Calculated properties

DFT (PBEsol) run on Li₂Cu₂NCl (space group Immm, #71), +1.5% isotropic strain within the (010) plane (remark: doubtful) finished: mean electron mass = 0.65 electron masses
DFT (PBEsol) run on Ga₃AlAs₃Sb (space group Pmm2, #25) finished: mean electron mass = 0.03 electron masses